According to r2SCAN meta-GGA, an O atom (bonded to 1 In and 2 Ga; 2.91 Å from the defect) at an O vacancy (charge +2; the missing O was bonded to 2 Ga; nearest metals Ga at 1.9 Å, Ga at 2.7 Å, Ga at 2.8 Å, In at 2.8 Å and Ga at 3.1 Å) in In-Ga-O in the amorphous phase (In:Ga at. ratio 1:2) (remark: such values missed their lab check; a learned potential made the glass) has a ¹⁷O C_Q of 4.92 MHz and an asymmetry parameter η of the electric field gradient tensor of 0.41.

At the r2SCAN+rVV10 with PBEsol's Born charges and ε∞ level, (Mg, Sb) co-doped rutile TiO2 with 4 Mg and 8 Sb on Ti sites in 12 formula units (lowest-energy arrangement found, stress-free, space group P42/mnm, axes of the ideal rutile cell with a ≤ b, single domain at 0 K, clamped strain) (remark: this method missed its lab check; undoped rutile TiO2 comes out much too soft) shows a dielectric constant along b between fields of ±1 MV/cm of 10.9, a field-induced polarization along b at 1 MV/cm of 0.88 μC cm⁻² and a stored energy density ∫E dP from 0 to 1 MV/cm along b of 0.43 J/cm³.

According to r2SCAN meta-GGA, an O atom (bonded to 2 Ga and 1 Zn; 2.58 Å from the defect) at an O vacancy holding two H (charge 0; as two H on metals; the missing O was bonded to 2 Ga and 1 Zn; nearest metals Ga at 1.7 Å, Zn at 1.8 Å, Ga at 2.1 Å, Ga at 3.0 Å and Ga at 3.3 Å) in Ga-Zn-O in the amorphous phase (Ga:Zn at. ratio 2:1) (remark: such values missed their lab check; a learned potential made the glass) has a ¹⁷O C_Q of 5.53 MHz and an asymmetry parameter η of the electric field gradient tensor of 0.40.

According to r2SCAN meta-GGA, InSb (F-43m) with S on 1.56% of the Sb sites (2.3×10²⁰ cm⁻³) (periodic array of neutral dopants, at the undoped r2SCAN+rVV10 lattice, no spin-orbit coupling) (remark: not checked against measurements) has an energy of the lowest split conduction-band-edge level in the doped crystal relative to the undoped edge of -0.133 eV, a spectral weight carried by the lowest level arising from the conduction-band-edge splitting of 87 %, a conduction band edge shift ΔE_c on doping (second-lowest split level) of 0.473 eV and a spectral weight of the second-lowest level of the split conduction band edge of 10 %.

At the transition-state theory on rev-vdW-DF2//r2SCAN+rVV10 level, the reaction Si3H8(g) → Si3H7* + H* (dissociative adsorption) at neighbouring atoms of two dimers in one row (bare Si and bare Si) on otherwise hydrogen-covered silicon (001)-(2×1) surface (2.36 nm² supercell) (remark: r2SCAN+rVV10 missed its lab check on barriers) shows a base-10 logarithm of the per-site rate (s⁻¹, per free site) of barrier crossing from the gas at 1 Torr and 600 °C of 3.7, a base-10 logarithm of the per-site rate (s⁻¹, per free site) of barrier crossing from the gas at 1 Torr and 800 °C of 3.1, a base-10 logarithm of the per-site rate (s⁻¹, per free site) of barrier crossing from the gas at 1 Torr and 1000 °C of 2.8, a lg(k/s⁻¹), adsorbed state → TS, at 400 °C of 11.7, a lg(k/s⁻¹), adsorbed state → TS, at 600 °C of 11.9 and a lg(k/s⁻¹), adsorbed state → TS, at 800 °C of 12.0.

According to LDA on r2SCAN+rVV10 geometries, a shorted capacitor of polar (Pca21) Hf0.5Zr0.5O2 (111) between Rh(111) electrodes (6 cation planes thick, ordered alloy, fcc Rh strained to fit the film, abrupt single-domain model, polarization counted from cubic fluorite, with 1/2 H added for each outermost cation at its top interface, polarized toward the top interface) (remark: not checked against measurements) has a normal component of the electric field within the film (negative if directed against the polarisation) of 0.5 MV/cm.

According to HSE06 on r2SCAN geometries, an O atom (bonded to 1 In and 2 Ga; 3.02 Å from the defect) at an O vacancy (charge +2; the missing O was bonded to 3 In; nearest metals In at 2.7 Å, In at 2.7 Å, Ga at 2.8 Å, In at 2.9 Å and In at 3.2 Å) in In-Ga-O in the amorphous phase (In:Ga at. ratio 1:1) (remark: such values missed their lab check; a learned potential made the glass) has a ¹⁷O C_Q of 5.18 MHz.

According to r2SCAN+rVV10//rev-vdW-DF2, NH3 on Rh(211) with 1.7 hfac nm⁻² preadsorbed (1.78 nm² cell, hfac: hexafluoroacetylacetonate) (remark: the same calculation in rev-vdW-DF2 missed its lab check on clean surfaces; the layer has a lower arrangement that the search missed; the search may have missed a lower arrangement of the layer; the slab's lower magnetic state isn't used) has an adsorption energy (negative values indicate binding) of -1.78 eV.

At the r2SCAN+rVV10 level, Bi/Sc co-doped CaTiO3 perovskite (1 Bi replacing Ca and 1 Sc replacing Ti per 8 f.u.) (stress-free P1 structure, one SQS configuration) (remark: not checked against measurements) shows an average Sc bond length of 2.065 angstrom, a shortest nearest-neighbour bond length at Sc sites of 2.029 angstrom, a CN_eff(Sc) of 6, a largest deviation of Sc from its ideal lattice site of 0.07 angstrom and a largest deviation of O from its ideal lattice site of 0.55 angstrom.

According to r2SCAN+rVV10, monoclinic (P21/c) HfO2 with Sc on 12.5% of the cation sites and Mo on 6.25% of the cation sites (stress-free, one quasi-random Hf26Sc4Mo2O64 cell) has a mean Born effective charge on Sc atoms of 3.99 e, a mean Born effective charge on Hf atoms of 5.20 e, a mean Born effective charge on Mo atoms of 6.28 e and a mean Born effective charge on O atoms of -2.56 e.

According to DD-r2SCAN, a nearest-neighbor F_O–In_Hf pair in monoclinic HfO2 (ground-state structure at each charge state q) (remark: not checked against measurements) has a relaxation volume in charge state 0 of 2.8 Å³, a slope of the defect formation energy versus biaxial strain in the (001) plane (tensile positive) for charge state 0 of -45 meV/% and a strain coefficient of the formation energy for uniaxial stress along [100], tension positive, charge state q = 0 of -22 meV/%.

According to optB88-vdW//rev-vdW-DF2, cyclo[CH2CH2CH2CH2CH2CH2CHCH] adsorbed on the mixed Al/Cu termination of θ-CuAl2(101) (remark: the same calculation in rev-vdW-DF2 missed its lab check) has an adsorption energy (negative values indicate binding) of -0.78 eV and a formation energy referenced to gas-phase CH4 and H2 of 6.05 eV.

At the rev-vdW-DF2 level, the reaction Al(C2H5)Cl2* → Al(C2H5)Cl* + Cl* on Al-terminated Ni2Al3(10-11) (remark: this method missed its lab check) shows a forward activation barrier from the adsorbed reactant of 0.37 eV and a transition-state energy referenced to the vapor-phase reactant of -2.04 eV.

At the HSE06 hybrid DFT level, V_O + 2 N (replacing 2 O beside the vacancy) near the a-InGaZnO4/a-SiO2 interface (model no. 2) (in the amorphous InGaZnO4, 1.3 Å away from interface 2) (remark: one site in one model; the defect moves or rebonds away from this site; a broken-symmetry spin state) shows an integrated spin density in charge state +4 of 0.00 Bohr magnetons and a peak single-atom spin from Hirshfeld population analysis, on N, in the +4 charge state of 0.54 Bohr magnetons.

According to r2SCAN+rVV10, an isolated Mn adatom on Ru(0001) under 3% biaxial tensile strain (remark: the program warned about an electronic state) has a shortest distance to an Ru atom at the most stable adsorption site of 2.53 angstrom, a height above the topmost atom of the clean surface at the most stable adsorption site of 1.88 angstrom, a Bader partial charge at the energetically preferred site of 0.56 e and a magnitude of the adatom's Hirshfeld magnetic moment (spin only) at the lowest-energy site of 4.39 Bohr magnetons.

At the r2SCAN on r2SCAN+rVV10 geometries level, an O atom (in a molecule with no bond to the surface; bonded to C and Sb; accepting an H bond from O; one of 3 alike) of intact adsorbed Sb(OEt)3 on α-cristobalite SiO2(101) with 4.9 single silanols per nm² (coverage 0.61 per nm²) shows a ground-state QTAIM charge of O of -1.18 e and an initial-state O 1s CLS range over like atoms (max − min) of 0.36 eV.